We ran r²SCAN molecular dynamics on the recoil ejection of Si(OH) from the surface of Si(111), with one OH on each top Si atom (single 7.871 eV recoil event, entire Si(OH) fragment knocked perpendicularly away from the surface, initially held by 3 Si–Si bonds with its Si atom 2.15 Å lower than the highest atom, lateral cell area 1.15 nm², 0 K) and found that its greatest force pulling the Si(OH) back is 4.69 eV/Å, its rise of the Si(OH) at the greatest force is 1.09 Å, its angle of its flight from the normal (as the Si(OH) comes clear) is 6 degrees, its kinetic energy of its lateral motion (as the Si(OH) comes clear) is 0.01 eV, its kinetic energy of its rotation and vibration (as the Si(OH) comes clear) is 0.11 eV and its kinetic energy of the slab (as the Si(OH) comes clear) is 0.51 eV.